DFT results

Task: estimate the r²SCAN+rVV10//rev-vdW-DF2 result for a (100)-oriented surface of AlCu [C2/m, No. 12] (outer planes as cut: Al/Cu/AlCu/Cu at depths of 0.0/0.1/1.2/2.3 Å, axes: 12.1 × 4.1 × 6.9 Å) (remark: not checked against measurements).
Answer: vacuum work function 4.22 eV

Task: estimate the r²SCAN+rVV10 result for a C atom (in C12H15HfO; bonded to 3 H and C; one of 2 alike) of the adsorbed product of the step O-Hf(MeCp)2(OMe)* + H2O → O-Hf(MeCp)2(OH)* + MeOH (earlier: Hf(MeCp)2Me(OMe) binds at O-H and loses Me as CH4) on hydroxylated monoclinic HfO₂(1̄11) surface (2.3 terminal OH/nm², 2.3 bridging OH/nm²) (adsorbed at an areal density of 0.76/nm²) (remark: the product may have lower forms).
Answer: carbon–hydrogen bond length 1.09 Å, bond length d(C-C) 1.49 Å and perpendicular height above the outermost heavy atom of the adsorbate-free substrate 2.9 Å

Q: What does rev-vdW-DF2 give for C₇V₈ [P4₃32, No. 212] (remark: not checked against measurements)?
A: The harmonic formation free energy at 200 °C is -0.602 eV per atom, the harmonic formation free energy at 300 °C is -0.597 eV per atom and the harmonic formation free energy at 400 °C is -0.591 eV per atom.

Q: What does HISS give for complex of one oxygen vacancy and 2 fluorine atoms near the a-Al₂O₃/a-InGaZnO₄ interface (z = 5.1 Å into amorphous Al₂O₃, with z = 0 at interface 1) (remark: one site in one model; not checked against measurements)?
A: The total detachment energy of 2 F to free atoms at unchanged charge state 0 is 12.33 eV.

Q: What does r²SCAN+rVV10 give for the reaction [C2H2N3]* + MoO2Cl2 → Cl* + [C2H2N3]MoO2Cl* at a full inhibitor layer of 1,2,4-triazole (bound by triazole → C2H2N3* + ½ H2; 5.6 per nm²), less one molecule per cell, on clean (100)-oriented TiN surface (slab cell with a surface area of 1.78 nm²)?
A: The reacting Mo···N separation at the transition state is 2.67 Å, the reacting Cl···Ti separation at the transition state is 3.81 Å, the reacting Mo···Cl separation at the transition state is 2.45 Å and the reacting N···Ti separation at the transition state is 2.86 Å.

Q: What does DD-RSH-CAM give for a zinc-for-silicon substitution (ZnSi) in hafnon (hafnium orthosilicate)?
A: The (-/2-) defect level above the top of the valence band is 2.87 eV and the (-/2-) defect level below the bottom of the conduction band is 5.99 eV.

Q: What does r²SCAN+rVV10 give for a 6-atom Ir cluster on Si(111), with one CH3 on each top Si atom (lowest form found, unreacted with the surface) (remark: this method missed its lab check; a larger cell may hold a lower, longer shape; rests on an intact structure that is metastable against reacting with the surface)?
A: The energy per atom relative to the bulk metal is 3.38 eV, the binding energy per atom relative to free atoms (positive = bound) is 4.20 eV, the dissociation energy into adsorbed 4-atom and 2-atom clusters is 5.55 eV and the dissociation energy into adsorbed 3-atom and 3-atom clusters is 5.96 eV.

Task: estimate the PBEsol + transition-state theory with r²SCAN vibrations result for the Sc vacancy on Sc/Si-terminated CrB-type ScSi(010) (ideal cut, lowest-energy termination) (remark: the same calculation in r2SCAN missed its lab check on pure metals' adatoms).
Answer: log10 D of the defect itself, not weighted by its concentration, in cm²/s at 300 °C across [001] -29.5, log10(δD_s / cm³ s⁻¹) at 100 °C across [001], stoichiometric crystal -61.8, log10(δD_s / cm³ s⁻¹) at 300 °C across [001], stoichiometric crystal -43.4 and log10(δD_s / cm³ s⁻¹) at 400 °C across [001], stoichiometric crystal -38.3

Q: What does ωB97M-V//r²SCAN+rVV10 give for SiH₄ on the silanol-free α-quartz SiO₂(0001) surface terminated by Si–O–Si bridges (coverage 0.70 × 10¹⁴ cm⁻², molecular state) (remark: not checked against measurements)?
A: The adsorbate binding energy E_b (more negative = stronger binding) is -0.20 eV.

Q: What does r²SCAN+rVV10 give for bis(1-dimethylamino-2-methyl-2-propoxo)germanium adsorbed on hydroxylated α-Al2O3(0001), with 15.3 bridging OH per nm² (coverage 0.73 × 10¹⁴ cm⁻², molecular state)?
A: The minimum H-bond length, surface O-H···O (H···acceptor distance) is 1.79 Å, the maximum adsorption-induced Ge–N bond length change is -0.072 Å, the maximum adsorption-induced Ge–O bond length change is -0.028 Å and the maximum adsorption-induced C–O bond length change is 0.018 Å.

Q: What does transition-state theory on optB88-vdW//r²SCAN+rVV10 give for the reaction [C2H3O2]* + TiCl4 → Cl* + [C2H3O2]TiCl3* at a full inhibitor layer of acetic acid (bound by AcOH → C2H3O2* + ½ H2; 7.6 per nm²) on bare Ru(0001) surface (surface cell area 1.57 nm², p = 10 Pa) (remark: not checked against measurements; a chelated product may be lower; a product has no bond to the surface, and might desorb; the adsorbed precursor is ionized, so this holds only at about one per cell; with estimated vibrations)?
A: The log10 of the net rate per site in s⁻¹ at 150 °C, ignoring competing reactions is -15.8, the log10 of the net rate per site in s⁻¹ at 250 °C, ignoring competing reactions is -12.9 and the log10 of the net rate per site in s⁻¹ at 350 °C, ignoring competing reactions is -10.9.

Task: estimate the HSE06 on r²SCAN+rVV10 geometries result for tetragonal (P42/nmc) ZrO2 with Sn on 6.25% of the cation sites (stress-free, one quasi-random Zr30Sn2O64 cell) (remark: not checked against measurements).
Answer: top of the occupied states relative to that of the polar Pca2_1 phase, anion-aligned -0.18 eV and CBO with respect to the polar Pca21 phase, aligned at the anions 0.24 eV

Q: What does DD-PBE0 on HSE06 geometries give for interstitial C in β-Si3N4 [P63/m] (charge +1, spin 1/2, about C1 symmetry, nucleus: Si with 3 N at 1.71 to 1.74 Å and 1 C at 1.82 Å, 1.82 Å from the atom with the most spin)?
A: The atomic spin population (Voronoi partitioning) is 0.010 electrons.

Q: What does CCSD(T)//ωB97X-D3(BJ) give for gaseous Ge2H6 (name: digermane) (remark: not checked against measurements; the ion is at best metastable)?
A: The adiabatic electron affinity E_ea is -0.34 eV and the VDE of the anion is 1.07 eV.

Q: What does r²SCAN+rVV10 give for initially bare amorphous InGaZnO4, after replacing 0.9 O per nm² by 2 F each (1.16 nm² cell) (remark: from a provisional projection; one patch of a glass that a learned potential made)?
A: The mean F-In ICOHP (added F bonded to 1 Ga, 1 In and 1 Zn, with at least one of those over 0.6 Å above it) is -3.06 eV, the mean F-In bond order ICOBI (added F bonded to 1 Ga, 1 In and 1 Zn, with at least one of those over 0.6 Å above it) is 0.29, the mean F-Zn ICOHP (added F bonded to 1 Ga, 1 In and 1 Zn, with at least one of those over 0.6 Å above it) is -0.85 eV, the mean F-Zn bond order ICOBI (added F bonded to 1 Ga, 1 In and 1 Zn, with at least one of those over 0.6 Å above it) is 0.09, the mean F-Ga ICOHP (added F bonded to 1 Ga, 1 In and 1 Zn, with at least one of those over 0.6 Å above it) is -2.16 eV and the mean F-Ga bond order ICOBI (added F bonded to 1 Ga, 1 In and 1 Zn, with at least one of those over 0.6 Å above it) is 0.21.

Task: estimate the LAK on r²SCAN geometries result for a Zn atom (bonded to 4 O; 3.17 Å from the defect) at interstitial H (charge -1; as H on metal; nearest metals Zn at 1.6 Å, Zn at 1.6 Å, In at 2.7 Å, Zn at 3.1 Å and Zn at 3.2 Å) in In-Ga-Zn oxide (amorphous, 1:3:6 metal atomic ratio) (remark: such values missed their lab check; a learned potential made the glass; usually not the lowest form at this charge; includes a lasting rearrangement of the glass).
Answer: ⁶⁷Zn quadrupolar coupling constant C_Q 19.4 MHz